Relaxed structures from a DFT study of Si2H6 adsorbed on Si-terminated tetragonal MoSi2(112) precovered with 4.0 PF3 per nm²

They can include metastable forms and reference structures, such as a clean host or a free molecule. Learned potentials proposed many of the starting structures, and made any amorphous part.

A slab (F15H6Mo24P5Si62), relaxed in rev-vdW-DF2 with the first 48 atoms held:
112
Lattice="12.8556 0 0 -3.222 9.6417 0 0 0 30" pbc="T T F"
Si 3.178 3.18 6
Si 9.606 3.18 6
Si -0.039 6.394 6
Si 6.389 6.394 6
Si 3.172 9.608 6
Si 9.6 9.608 6
Si 5.609 2.397 6.673
Si 12.036 2.397 6.673
Si 2.392 5.611 6.673
Si 8.82 5.611 6.673
Si -0.825 8.825 6.673
Si 5.603 8.825 6.673
Mo 1.581 1.583 7.321
Mo 8.009 1.583 7.321
Mo 4.793 4.797 7.321
Mo 11.22 4.797 7.321
Mo 1.576 8.011 7.321
Mo 8.004 8.011 7.321
Si 3.982 0.769 7.968
Si 10.41 0.769 7.968
Si 0.765 3.983 7.968
Si 7.193 3.983 7.968
Si 3.977 7.197 7.968
Si 10.404 7.197 7.968
Si 3.196 3.199 8.641
Si 9.624 3.199 8.641
Si -0.02 6.413 8.641
Si 6.407 6.413 8.641
Si 3.191 9.627 8.641
Si 9.619 9.627 8.641
Mo 5.597 2.385 9.289
Mo 12.024 2.385 9.289
Mo 2.38 5.599 9.289
Mo 8.808 5.599 9.289
Mo -0.836 8.813 9.289
Mo 5.591 8.813 9.289
Si 1.57 1.571 9.937
Si 7.997 1.571 9.937
Si 4.781 4.785 9.937
Si 11.209 4.785 9.937
Si 1.564 7.999 9.937
Si 7.992 7.999 9.937
Si 4 0.787 10.609
Si 10.428 0.787 10.609
Si 0.784 4.001 10.609
Si 7.212 4.001 10.609
Si 3.995 7.215 10.609
Si 10.423 7.215 10.609
Mo 9.632 3.154 11.266
Mo -0.001 6.37 11.299
Mo 3.182 9.579 11.268
Mo 12.806 0.01 11.361
Mo 3.165 3.215 11.363
Mo 6.371 6.439 11.365
Si 11.964 2.473 11.788
Si 2.337 5.667 11.782
Si -0.816 8.792 11.836
Si 5.527 8.915 11.785
Si 5.64 2.338 11.968
Si 8.844 5.542 11.954
Si 1.731 1.516 12.55
Si 8.168 7.922 12.529
Si 4.959 4.716 12.553
Si 1.61 7.984 12.672
Si 7.993 1.55 12.786
Si 11.206 4.766 12.762
Mo 4.034 0.726 13.132
Mo 7.274 3.945 13.121
Mo -2.36 7.18 13.126
Mo 10.434 0.804 13.324
Mo 0.807 4.006 13.341
Mo 3.992 7.253 13.323
Si 9.59 3.181 13.834
Si 3.131 9.624 13.845
Si -0.064 6.341 13.862
Si 6.225 8.249 13.942
Si -0.214 1.842 13.962
Si 3.012 5.078 13.968
Si 3.237 2.826 14.079
Si 6.412 5.992 14.137
Si 9.592 9.227 14.095
Si -0.475 8.612 14.355
Si 9.227 5.431 14.623
Si 6.148 2.207 14.733
P 10.198 0.884 15.665
P 0.568 4.069 15.681
P 3.767 7.347 15.657
F 8.819 1.265 16.34
F -0.825 4.425 16.347
F 2.364 7.674 16.328
F 11.09 1.871 16.537
F 4.612 8.366 16.532
F 0.883 2.789 16.577
F 1.435 5.071 16.565
F 4.099 6.079 16.559
F 7.283 9.244 16.558
P -0.766 8.482 16.723
H 3.844 3.096 16.794
F 7.002 5.684 17.291
F -1.999 9.258 17.296
F -0.846 7.152 17.548
F 0.377 9.218 17.496
F 9.018 6.939 17.686
P 8.507 5.423 17.782
H 6.241 0.616 18.017
H 7.308 2.791 18.132
Si 4.121 2.996 18.266
Si 6.186 1.96 18.662
H 4.088 4.37 18.848
H 3.019 2.191 18.877
F 8.182 5.458 19.353
H 6.38 1.794 20.135

A slab (F15H6Mo24P5Si62), relaxed in rev-vdW-DF2 with the first 48 atoms held:
112
Lattice="12.8556 0 0 -3.222 9.6417 0 0 0 30" pbc="T T F"
Si 3.178 3.18 6
Si 9.606 3.18 6
Si -0.039 6.394 6
Si 6.389 6.394 6
Si 3.172 9.608 6
Si 9.6 9.608 6
Si 5.609 2.397 6.673
Si 12.036 2.397 6.673
Si 2.392 5.611 6.673
Si 8.82 5.611 6.673
Si -0.825 8.825 6.673
Si 5.603 8.825 6.673
Mo 1.581 1.583 7.321
Mo 8.009 1.583 7.321
Mo 4.793 4.797 7.321
Mo 11.22 4.797 7.321
Mo 1.576 8.011 7.321
Mo 8.004 8.011 7.321
Si 3.982 0.769 7.968
Si 10.41 0.769 7.968
Si 0.765 3.983 7.968
Si 7.193 3.983 7.968
Si 3.977 7.197 7.968
Si 10.404 7.197 7.968
Si 3.196 3.199 8.641
Si 9.624 3.199 8.641
Si -0.02 6.413 8.641
Si 6.407 6.413 8.641
Si 3.191 9.627 8.641
Si 9.619 9.627 8.641
Mo 5.597 2.385 9.289
Mo 12.024 2.385 9.289
Mo 2.38 5.599 9.289
Mo 8.808 5.599 9.289
Mo -0.836 8.813 9.289
Mo 5.591 8.813 9.289
Si 1.57 1.571 9.937
Si 7.997 1.571 9.937
Si 4.781 4.785 9.937
Si 11.209 4.785 9.937
Si 1.564 7.999 9.937
Si 7.992 7.999 9.937
Si 4 0.787 10.609
Si 10.428 0.787 10.609
Si 0.784 4.001 10.609
Si 7.212 4.001 10.609
Si 3.995 7.215 10.609
Si 10.423 7.215 10.609
Mo 3.163 3.192 11.311
Mo 9.623 3.177 11.297
Mo -0.01 6.374 11.32
Mo 6.392 6.404 11.272
Mo 3.194 9.614 11.29
Mo 9.599 9.633 11.345
Si 5.61 2.393 11.837
Si 11.964 2.429 11.799
Si 8.813 5.615 11.832
Si -0.82 8.804 11.842
Si 2.384 5.628 11.864
Si 5.612 8.817 11.926
Si 1.704 1.541 12.598
Si 4.867 4.777 12.626
Si 8.032 1.556 12.662
Si 11.243 4.771 12.702
Si 1.625 7.999 12.661
Si 7.959 7.967 12.712
Mo 4.025 7.232 13.131
Mo 4.035 0.775 13.164
Mo 7.227 4.001 13.16
Mo 10.445 7.192 13.165
Mo 10.434 0.81 13.276
Mo 0.848 4.066 13.364
Si 3.285 3.052 13.899
Si 9.583 3.126 13.881
Si 6.451 6.335 13.879
Si -0.08 6.381 13.878
Si 3.18 9.516 13.902
Si -0.276 1.956 14.043
Si 9.582 9.329 13.984
Si 5.982 2.182 14.336
Si 3.022 5.385 14.307
Si 9.111 5.425 14.347
Si -0.512 8.66 14.373
Si 5.676 8.556 14.535
P 10.205 0.576 15.705
P 0.651 4.109 15.711
F 11.185 1.698 16.419
F -0.767 4.252 16.397
F 8.956 1.103 16.561
F 1.178 2.885 16.586
F 1.352 5.227 16.621
P 5.293 2.089 16.688
P 8.685 5.169 16.721
P -0.779 8.18 16.66
F 7.612 9.089 16.661
H 5.271 6.556 16.851
H 3.462 8.168 17.05
F 4.134 1.169 17.234
F 4.743 3.476 17.185
F 7.37 4.429 17.163
F -1.514 6.886 17.175
F 8.47 6.528 17.473
F 0.534 8.069 17.513
F -1.551 9.258 17.5
F 9.694 4.478 17.7
F 6.364 1.81 17.805
Si 4.311 7.194 17.806
H 3.425 6.125 18.36
H 6.189 9.453 19.126
Si 5.441 8.244 19.574
H 6.403 7.281 20.192
H 4.451 8.651 20.616

A slab (F15H6Mo24P5Si62), relaxed in rev-vdW-DF2 with the first 48 atoms held:
112
Lattice="12.8556 0 0 -3.222 9.6417 0 0 0 30" pbc="T T F"
Si 3.178 3.18 6
Si 9.606 3.18 6
Si -0.039 6.394 6
Si 6.389 6.394 6
Si 3.172 9.608 6
Si 9.6 9.608 6
Si 5.609 2.397 6.673
Si 12.036 2.397 6.673
Si 2.392 5.611 6.673
Si 8.82 5.611 6.673
Si -0.825 8.825 6.673
Si 5.603 8.825 6.673
Mo 1.581 1.583 7.321
Mo 8.009 1.583 7.321
Mo 4.793 4.797 7.321
Mo 11.22 4.797 7.321
Mo 1.576 8.011 7.321
Mo 8.004 8.011 7.321
Si 3.982 0.769 7.968
Si 10.41 0.769 7.968
Si 0.765 3.983 7.968
Si 7.193 3.983 7.968
Si 3.977 7.197 7.968
Si 10.404 7.197 7.968
Si 3.196 3.199 8.641
Si 9.624 3.199 8.641
Si -0.02 6.413 8.641
Si 6.407 6.413 8.641
Si 3.191 9.627 8.641
Si 9.619 9.627 8.641
Mo 5.597 2.385 9.289
Mo 12.024 2.385 9.289
Mo 2.38 5.599 9.289
Mo 8.808 5.599 9.289
Mo -0.836 8.813 9.289
Mo 5.591 8.813 9.289
Si 1.57 1.571 9.937
Si 7.997 1.571 9.937
Si 4.781 4.785 9.937
Si 11.209 4.785 9.937
Si 1.564 7.999 9.937
Si 7.992 7.999 9.937
Si 4 0.787 10.609
Si 10.428 0.787 10.609
Si 0.784 4.001 10.609
Si 7.212 4.001 10.609
Si 3.995 7.215 10.609
Si 10.423 7.215 10.609
Mo 6.406 0.016 11.332
Mo 3.179 3.161 11.27
Mo -0.044 6.443 11.323
Mo 6.409 6.358 11.282
Mo 9.617 9.58 11.277
Mo 9.606 3.223 11.363
Si 12.051 2.388 11.85
Si 5.52 2.457 11.842
Si 8.751 5.662 11.783
Si -0.892 8.895 11.797
Si 2.388 5.599 11.906
Si 5.616 8.778 11.908
Si 8.185 1.505 12.506
Si -1.454 4.783 12.592
Si 1.822 8.009 12.592
Si 1.593 1.561 12.724
Si 8.014 7.968 12.716
Si 4.784 4.754 12.773
Mo 10.51 0.745 13.124
Mo 0.835 3.991 13.159
Mo 4.076 7.171 13.152
Mo 3.937 0.782 13.271
Mo 7.19 3.932 13.333
Mo 10.395 7.204 13.338
Si 3.196 3.179 13.844
Si 9.608 9.569 13.833
Si 6.277 1.405 13.889
Si 6.408 6.362 13.851
Si -0.14 8.047 13.864
Si 9.383 5.031 13.959
Si 9.603 2.795 14.092
Si -0.443 2.206 14.343
Si 5.976 8.663 14.442
Si 2.682 5.471 14.47
Si -0.036 5.841 14.599
Si 3.49 8.893 14.844
P 3.652 0.838 15.602
P 6.794 3.996 15.656
P 10.076 7.3 15.676
F 2.242 1.188 16.243
H -0.474 2.124 16.317
F 5.389 4.373 16.277
F 8.656 7.685 16.267
F 4.49 1.823 16.523
F 7.64 5.009 16.548
F 0.714 9.19 16.506
F 7.087 2.728 16.575
P 1.31 5.759 16.62
F 10.286 6.016 16.601
F -1.935 8.282 16.588
P 4.651 8.951 16.806
F 1.388 4.259 17.147
F 8.846 0.481 17.247
F 2.537 6.415 17.425
F 5.346 7.665 17.399
H 11.628 0.28 17.674
H 9.499 3.394 17.72
F 0.258 6.283 17.72
Si 12.142 1.673 17.784
F 3.64 9.178 18.011
H 0.62 1.683 18.446
Si 10.588 3.164 18.709
H 11.255 4.454 19.042
H 10.019 2.548 19.943

A slab (F15H6Mo24P5Si62), relaxed in rev-vdW-DF2 with the first 48 atoms held:
112
Lattice="12.8556 0 0 -3.222 9.6417 0 0 0 30" pbc="T T F"
Si 3.178 3.18 6
Si 9.606 3.18 6
Si -0.039 6.394 6
Si 6.389 6.394 6
Si 3.172 9.608 6
Si 9.6 9.608 6
Si 5.609 2.397 6.673
Si 12.036 2.397 6.673
Si 2.392 5.611 6.673
Si 8.82 5.611 6.673
Si -0.825 8.825 6.673
Si 5.603 8.825 6.673
Mo 1.581 1.583 7.321
Mo 8.009 1.583 7.321
Mo 4.793 4.797 7.321
Mo 11.22 4.797 7.321
Mo 1.576 8.011 7.321
Mo 8.004 8.011 7.321
Si 3.982 0.769 7.968
Si 10.41 0.769 7.968
Si 0.765 3.983 7.968
Si 7.193 3.983 7.968
Si 3.977 7.197 7.968
Si 10.404 7.197 7.968
Si 3.196 3.199 8.641
Si 9.624 3.199 8.641
Si -0.02 6.413 8.641
Si 6.407 6.413 8.641
Si 3.191 9.627 8.641
Si 9.619 9.627 8.641
Mo 5.597 2.385 9.289
Mo 12.024 2.385 9.289
Mo 2.38 5.599 9.289
Mo 8.808 5.599 9.289
Mo -0.836 8.813 9.289
Mo 5.591 8.813 9.289
Si 1.57 1.571 9.937
Si 7.997 1.571 9.937
Si 4.781 4.785 9.937
Si 11.209 4.785 9.937
Si 1.564 7.999 9.937
Si 7.992 7.999 9.937
Si 4 0.787 10.609
Si 10.428 0.787 10.609
Si 0.784 4.001 10.609
Si 7.212 4.001 10.609
Si 3.995 7.215 10.609
Si 10.423 7.215 10.609
Mo 3.179 3.187 11.267
Mo 9.635 3.163 11.321
Mo -0.016 6.399 11.288
Mo 6.39 6.421 11.345
Mo 3.19 9.604 11.297
Mo 9.583 9.621 11.309
Si 5.596 2.401 11.833
Si 8.822 5.594 11.846
Si -0.821 8.819 11.846
Si 5.532 8.854 11.802
Si 12.027 2.417 11.867
Si 2.404 5.601 11.927
Si 1.655 1.558 12.62
Si 8.123 7.976 12.6
Si 8.032 1.56 12.685
Si 4.742 4.747 12.722
Si -1.582 4.786 12.665
Si 1.6 7.987 12.658
Mo 0.817 4.018 13.136
Mo 4.017 0.783 13.17
Mo 7.225 3.973 13.154
Mo -2.396 7.214 13.169
Mo 4.007 7.238 13.275
Mo 10.483 0.862 13.365
Si 3.236 3.103 13.869
Si 9.553 3.179 13.876
Si -0.022 6.299 13.884
Si -3.155 9.481 13.903
Si 3.149 9.542 13.879
Si 6.381 6.124 13.968
Si 6.142 8.399 14.057
Si -0.18 2.162 14.308
Si 5.925 2.191 14.353
Si 9.141 5.453 14.369
Si -0.457 8.595 14.369
Si 2.51 5.303 14.543
P 10.262 0.968 15.705
P 3.786 6.983 15.704
F 8.836 1.144 16.375
F 4.747 8.144 16.408
F 10.963 2.103 16.592
F 2.541 7.48 16.58
P -1.027 7.968 16.646
F 7.537 9.403 16.618
H 1.879 1.818 16.715
P 5.512 1.885 16.675
P 8.53 5.238 16.693
F 4.465 5.881 16.655
F -1.459 6.475 16.931
H 0.781 5.091 17.074
F 4.762 0.598 17.161
F 7.15 4.641 17.156
F 4.575 2.991 17.279
F -2.284 8.699 17.254
F 8.447 6.629 17.412
F 6.658 1.926 17.745
F 9.475 4.471 17.687
F -0.041 8.15 17.857
Si 1.422 2.174 18.101
H 0.088 1.548 18.327
Si 1.291 4.5 18.347
H 2.626 5.087 18.657
H 2.392 1.572 19.067
H 0.344 4.84 19.452

A slab (F15H6Mo24P5Si62), relaxed in rev-vdW-DF2 with the first 48 atoms held:
112
Lattice="12.8556 0 0 -3.222 9.6417 0 0 0 30" pbc="T T F"
Si 3.178 3.18 6
Si 9.606 3.18 6
Si -0.039 6.394 6
Si 6.389 6.394 6
Si 3.172 9.608 6
Si 9.6 9.608 6
Si 5.609 2.397 6.672
Si 12.036 2.397 6.672
Si 2.392 5.611 6.672
Si 8.82 5.611 6.672
Si -0.825 8.824 6.672
Si 5.603 8.824 6.672
Mo 1.581 1.583 7.32
Mo 8.009 1.583 7.32
Mo 4.793 4.797 7.32
Mo 11.22 4.797 7.32
Mo 1.576 8.01 7.32
Mo 8.004 8.01 7.32
Si 3.982 0.769 7.968
Si 10.41 0.769 7.968
Si 0.765 3.983 7.968
Si 7.193 3.983 7.968
Si 3.977 7.197 7.968
Si 10.404 7.197 7.968
Si 3.196 3.199 8.641
Si 9.624 3.199 8.641
Si -0.02 6.413 8.641
Si 6.407 6.413 8.641
Si 3.191 9.627 8.641
Si 9.619 9.627 8.641
Mo 5.597 2.385 9.289
Mo 12.024 2.385 9.289
Mo 2.38 5.599 9.289
Mo 8.808 5.599 9.289
Mo -0.836 8.813 9.289
Mo 5.591 8.813 9.289
Si 1.57 1.571 9.937
Si 7.997 1.571 9.937
Si 4.781 4.785 9.937
Si 11.209 4.785 9.937
Si 1.564 7.999 9.937
Si 7.992 7.999 9.937
Si 4 0.787 10.609
Si 10.428 0.787 10.609
Si 0.784 4.001 10.609
Si 7.212 4.001 10.609
Si 3.995 7.215 10.609
Si 10.423 7.215 10.609
Mo 3.163 3.192 11.311
Mo 9.622 3.177 11.297
Mo -0.01 6.374 11.32
Mo 6.392 6.404 11.272
Mo 3.194 9.614 11.29
Mo 9.599 9.633 11.345
Si 5.61 2.394 11.837
Si 11.963 2.429 11.799
Si 8.813 5.615 11.831
Si -0.82 8.804 11.842
Si 2.384 5.629 11.864
Si 5.612 8.818 11.926
Si 1.704 1.542 12.598
Si 4.867 4.777 12.626
Si 8.032 1.556 12.662
Si 11.243 4.771 12.702
Si 1.625 7.999 12.661
Si 7.959 7.968 12.712
Mo 4.025 7.233 13.131
Mo 4.035 0.775 13.164
Mo 7.227 4.002 13.16
Mo 10.445 7.192 13.165
Mo 10.433 0.81 13.276
Mo 0.848 4.066 13.364
Si 3.285 3.052 13.899
Si 9.583 3.126 13.881
Si 6.451 6.336 13.879
Si -0.079 6.38 13.878
Si 3.18 9.516 13.902
Si -0.276 1.955 14.042
Si 9.583 9.329 13.985
Si 5.982 2.182 14.336
Si 3.023 5.385 14.307
Si 9.111 5.425 14.346
Si -0.513 8.66 14.373
Si 5.676 8.555 14.535
P 10.206 0.574 15.705
P 0.653 4.105 15.711
F 11.187 1.696 16.418
F -0.763 4.248 16.399
F 8.959 1.099 16.564
F 1.181 2.879 16.584
F 1.356 5.221 16.622
P 5.296 2.093 16.688
P 8.684 5.176 16.721
P -0.768 8.175 16.66
F 7.616 9.086 16.658
H 5.268 6.554 16.84
H 3.477 8.182 17.067
F 4.144 1.167 17.241
F 4.738 3.478 17.18
F 7.358 4.458 17.168
F -1.497 6.878 17.178
F 8.495 6.537 17.474
F 0.551 8.067 17.505
F -1.538 9.25 17.506
F 9.687 4.467 17.694
F 6.371 1.826 17.804
Si 4.321 7.192 17.808
H 3.427 6.127 18.358
H 6.224 9.424 19.137
Si 5.477 8.212 19.577
H 6.444 7.236 20.166
H 4.504 8.607 20.639

A slab (F15Mo24P5Si60), relaxed in rev-vdW-DF2 with the first 48 atoms held:
104
Lattice="12.8556 0 0 -3.222 9.6417 0 0 0 30" pbc="T T F"
Si 3.178 3.18 6
Si 9.606 3.18 6
Si -0.039 6.394 6
Si 6.389 6.394 6
Si 3.172 9.608 6
Si 9.6 9.608 6
Si 5.609 2.397 6.673
Si 12.036 2.397 6.673
Si 2.392 5.611 6.673
Si 8.82 5.611 6.673
Si -0.825 8.825 6.673
Si 5.603 8.825 6.673
Mo 1.581 1.583 7.321
Mo 8.009 1.583 7.321
Mo 4.793 4.797 7.321
Mo 11.22 4.797 7.321
Mo 1.576 8.011 7.321
Mo 8.004 8.011 7.321
Si 3.982 0.769 7.968
Si 10.41 0.769 7.968
Si 0.765 3.983 7.968
Si 7.193 3.983 7.968
Si 3.977 7.197 7.968
Si 10.404 7.197 7.968
Si 3.196 3.199 8.641
Si 9.624 3.199 8.641
Si -0.02 6.413 8.641
Si 6.407 6.413 8.641
Si 3.191 9.627 8.641
Si 9.619 9.627 8.641
Mo 5.597 2.385 9.289
Mo 12.024 2.385 9.289
Mo 2.38 5.599 9.289
Mo 8.808 5.599 9.289
Mo -0.836 8.813 9.289
Mo 5.591 8.813 9.289
Si 1.57 1.571 9.937
Si 7.997 1.571 9.937
Si 4.781 4.785 9.937
Si 11.209 4.785 9.937
Si 1.564 7.999 9.937
Si 7.992 7.999 9.937
Si 4 0.787 10.609
Si 10.428 0.787 10.609
Si 0.784 4.001 10.609
Si 7.212 4.001 10.609
Si 3.995 7.215 10.609
Si 10.423 7.215 10.609
Mo 6.406 0.016 11.331
Mo 3.182 3.165 11.264
Mo -0.043 6.444 11.322
Mo 6.41 6.358 11.28
Mo 9.613 9.583 11.258
Mo 9.607 3.221 11.356
Si 5.52 2.456 11.846
Si 8.753 5.661 11.782
Si -0.897 8.904 11.798
Si -0.796 2.381 11.887
Si 2.386 5.598 11.909
Si 5.616 8.78 11.904
Si 8.184 1.507 12.507
Si -1.452 4.784 12.598
Si 1.824 8.011 12.596
Si 1.577 1.564 12.746
Si 8.018 7.97 12.717
Si 4.785 4.754 12.771
Mo 10.511 0.744 13.126
Mo 0.838 3.996 13.162
Mo 4.08 7.174 13.152
Mo 3.935 0.784 13.266
Mo 7.195 3.932 13.329
Mo 10.389 7.213 13.327
Si 3.2 3.181 13.837
Si 6.41 6.354 13.847
Si 9.626 9.591 13.813
Si 6.275 1.393 13.891
Si -0.143 8.044 13.859
Si 9.385 5.043 13.96
Si 9.603 2.805 14.077
Si -0.477 2.225 14.407
Si 5.978 8.654 14.426
Si 2.685 5.475 14.475
Si -0.022 5.844 14.613
Si 3.519 8.893 14.866
P 3.648 0.85 15.604
P 6.825 3.983 15.66
P 10.081 7.325 15.673
F 2.241 1.19 16.247
F 5.426 4.365 16.289
F 8.675 7.75 16.268
F 4.49 1.84 16.513
F 7.684 4.988 16.544
F 0.731 9.202 16.499
F 7.123 2.711 16.567
P 1.308 5.76 16.639
F 10.266 6.036 16.591
F -1.899 8.287 16.571
P 4.678 8.963 16.828
F 8.915 0.455 17.247
F 1.468 4.277 17.17
F 2.506 6.504 17.403
F 5.344 7.654 17.392
F 0.239 6.237 17.735
F 3.682 9.215 18.033
